Simulation summary

When substitutional germanium on the silicon site next to substitutional nitrogen on the oxygen site (Ge_Si–N_O) in alpha-quartz silicon(IV) oxide (charge state 0, C1 symmetry) is calculated with PBEsol at r²SCAN's lattice, the d(N–Si) at the defect is 1.722 angstrom.
We ran r²SCAN+rVV10 on a surface N atom (bonded to 2 Si, and to Al of the adsorbate; 1.4 Å below the adsorbate-free surface's top heavy atom) beside the adsorbed product of the step N-H* + AlMe3 → N-AlMe2* + CH4 on β-Si3N4(0001) with 6.0 NH2 and 6.0 NH per nm² (coverage 0.67 per nm²) (remark: the product may have lower forms) and found that its interatomic distance between bonded N and Si atoms is 1.70 angstrom and its N(surface)-Al(adsorbate) bond distance is 1.90 angstrom.
We ran r²SCAN on substitutional chlorine on the carbon site next to interstitial nitrogen (Cl_C–Nᵢ) in 4H-carborundum (space group P6₃mc, hexagonal) (polytype 4H, total charge Q = -1, local symmetry Cs) (remark: further local modes may be missing) and found that its minimum N-Si bond distance at the defect site is 1.758 angstrom and its total spin magnetic moment is 1 μ_B.
When substitutional nitrogen on the oxygen site (N_O) in hafnon (hafnium(IV) silicate) (defect charge -1, Cs point symmetry) is calculated with HSE06 at r²SCAN's lattice, the d(N–Si) at the defect is 1.646 angstrom.